First-principles data

Within r2SCAN, Mn1 Mo1 P2 Sr1 [I-4m2] is found to have a B0 of 78 GPa. Within r2SCAN, Al1 Ga2 Ti6 [P-62m] is found to have a Ga-site Vzz of 10.4 ×10²¹ V/m², an EFG asymmetry (Ga) of 0.00, an absolute value of eQV_zz/h at the gallium nucleus of 43.2 MHz, a position of the highest-frequency peak in the gallium NQR spectrum of 21.6 MHz, an Al-site Vzz of 2.18 ×10²¹ V/m² and an EFG asymmetry (Al) of 0.00. K4UNp3S8 [R-3m] was studied in r2SCAN+rVV10, where its 5f orbital population per Np atom (occupied states) equals 4.2, its occupied Np 5f band centre relative to EF equals -1.18 eV, its 3p orbital population per S atom (occupied states) equals 4.8 and its occupied S 3p band centre relative to EF equals -3.83 eV. Within r2SCAN, Mo6 Ta1 [R-3] is found to have an interband contribution to ε2 at 3 eV of 23 and an interband contribution to ε2 at 5 eV of 19. Within r2SCAN, Bi2 Nb3 Ti3 [R32] is found to have a μ0M of 0.13 T and a P(EF) of -9 %. Ga3 Ru1 Y3 [C2/m] was studied in r2SCAN, where its lightness in the CIE L*a*b* color space equals 76, its CIELAB a* (+ red, − green) equals -1, its b* equals 6 and its C*ab equals 6. Cs1 F1 H3 O3 P1 [P2₁/c] was studied in r2SCAN+rVV10, where its calculated volume deformation potential of the minimum direct band gap equals -3.77 eV and its bulk modulus equals 21.0 GPa. Ac2 Al1 Ga1 O6 [Fm-3m] was studied in r2SCAN, where its E above hull equals 0.0 meV per atom, its cohesive energy equals 6.33 eV per atom, its mass density equals 9.04 g cm⁻³ and its formation energy with SOC equals -3.277 eV per atom. Ca3 Co1 Nb2 O9 [P2₁/c] was studied in r2SCAN+U, where its mean atomic volume equals 12.0 Å³ per atom. Br1 Cl5 Hf1 Rb2 [I4mm] was studied in r2SCAN+rVV10, where its conduction-band effective mass equals 1.80 m_0. Br1 Cl6 Cs2 Mo1 [P-1] was studied in r2SCAN+U+rVV10, where its mean atomic volume equals 31.6 Å³ per atom. Within r2SCAN, Cu3 O4 Ra1 [Cmmm] is found to have an energy offset ΔE to the next same-spin valence band of 0.66 eV. rhodium diarsenide [Pnnm] was studied in r2SCAN, where its ρλ along the worst axis equals 32.5 ×10⁻¹⁶ Ω m². F6 Ir1 Ni1 [R-3] was studied in HSE06, where its maximum absolute local magnetic moment on Ni (atomic-sphere integration) equals 1.77 μ_B and its maximum absolute local magnetic moment on Ir (atomic-sphere integration) equals 0.56 μ_B. N1 O1 Sb1 Th2 [I-4m2] was studied in r2SCAN, where its pressure coefficient of the band gap dE_g/dP equals -2.5 meV/GPa, its calculated band-gap deformation potential dE_g/d ln V equals 0.26 eV, its calculated volume deformation potential of the minimum direct band gap equals 0.37 eV and its bulk modulus equals 103 GPa. Within r2SCAN, Al5 Cu5 Y2 [Pmmm] is found to have a g(EF) of 0.27 per eV per atom. Al1 Ti5 Zn2 [I4/mmm] was studied in r2SCAN, where its ΔEf equals -0.27 eV per atom. Ca2 Cu7 Ga3 [P2/m] was studied in r2SCAN, where its hyperbolic window width equals 0.00 eV and its average interband ε₂ between 800 and 2500 nm equals 34. Within r2SCAN+rVV10, Ag2 Ge1 Ra1 Se4 [I222] is found to have a ΔEf of -0.82 eV per atom. Ga1 Mn3 Pd12 [P4/mmm] was studied in r2SCAN (remark: metallic, and in good metals electrons carry most of the heat), where its Pugh's ratio B/G equals 3.30, its longitudinal wave velocity equals 4.67 km s⁻¹, its shear wave velocity equals 2.17 km s⁻¹, its Debye sound velocity vD equals 2.44 km s⁻¹, its Debye temperature equals 296 K and its minimum lattice thermal conductivity equals 0.83 W/(m·K). Ge2 Sr5 Te2 [Cmce] was studied in r2SCAN+rVV10, where its c-axis hole effective mass equals 0.56 m_0 and its b-axis hole mass mh,b equals 0.59 m_0. CePH [P63/mmc] was studied in r2SCAN, where its P-site Vzz equals 0.80 ×10²¹ V/m², its EFG asymmetry (P) equals 0.00, its H-site Vzz equals -0.48 ×10²¹ V/m², its EFG asymmetry (H) equals 0.00, its absolute value of eQV_zz/h at the hydrogen nucleus equals 0.033 MHz and its position of the highest-frequency peak in the hydrogen NQR spectrum equals 0.025 MHz. Within r2SCAN+rVV10, Pa1 Pu1 Se4 Tl2 [P2/m] is found to have a ΔEf of -1.27 eV per atom. Ba1 Pd2 Si1 [R-3m] was studied in r2SCAN, where its lightness in the CIE L*a*b* color space equals 76, its CIELAB a* (+ red, − green) equals 0.00, its b* equals 5 and its C*ab equals 5. PbCoHBP2O9 [P-1] was studied in r2SCAN+U, where its NN H–O separation equals 0.96 Å, its NN B–O separation equals 1.46 Å, its NN P–O separation equals 1.52 Å, its NN Co–O separation equals 2.04 Å and its NN Pb–O separation equals 2.47 Å. Within r2SCAN+U+rVV10, Tl2Mn(SO4)2·6H2O [P21/c] is found to have a 6s orbital population per Tl atom (occupied states) of 2.0, a centroid of the occupied Tl 6s PDOS (E_VBM = 0) of -3.39 eV, a 6p orbital population per Tl atom (occupied states) of 0.5, a centroid of the occupied Tl 6p PDOS (E_VBM = 0) of -4.25 eV, a 3d orbital population per Mn atom (occupied states) of 5.2 and a centroid of the occupied Mn 3d PDOS (E_VBM = 0) of -1.93 eV. Hf5 Si4 [P6₃/mcm] was studied in r2SCAN, where its ΔEf equals -0.76 eV per atom. Within r2SCAN, Ba2 Bi1 Cs1 O5 [Immm] is found to have a 6p orbital population per Bi atom (occupied states) of 1.1, a centroid of the occupied Bi 6p PDOS (E_VBM = 0) of -3.28 eV, a 2p orbital population per O atom (occupied states) of 5.2 and a centroid of the occupied O 2p PDOS (E_VBM = 0) of -1.21 eV. Within r2SCAN, H6 K2 O6 Pd1 [R-3] is found to have a ⟨V_Bader⟩(K) of 18.1 Å³, a ⟨V_Bader⟩(Pd) of 10.9 Å³, a ⟨V_Bader⟩(O) of 15.0 Å³ and a ⟨V_Bader⟩(H) of 2.0 Å³. Within r2SCAN+rVV10 shifted to the HSE06 gap, K11Cd2Sb5 [P-1] is found to have a calculated offset of the absorption onset above the band gap of 0.12 eV, a photon energy hν at the 10 per micron onset of direct absorption of 1.84 eV, a direct-transition absorption coefficient α(589 nm) of 15 per μm and a limiting efficiency of a 0.5-micrometre-thick solar cell based on the direct absorption spectrum of 29.3 %. Within HSE06, Ba7 Ir6 O19 [C2/m] is found to have an electron effective mass along the lightest direction of 3.9 m_0, a density of states effective mass for electrons of 11 m_0, a CB effective density of states at 300 K of 9.2e+20 per cm³, an effective hole mass of 3.5 m_0, an effective mass of holes mh along the lowest-mass direction of 2.1 m_0 and a hole effective mass along the heaviest direction of 14 m_0. Ca2RhAl [R3m] was studied in r2SCAN+rVV10, where its absorption cross section per unit volume of a small sphere in water from 400 to 700 nm equals 31 μm²/μm³ and its absorption cross section per unit volume of a small sphere in water from 700 to 1350 nm equals 12 μm²/μm³.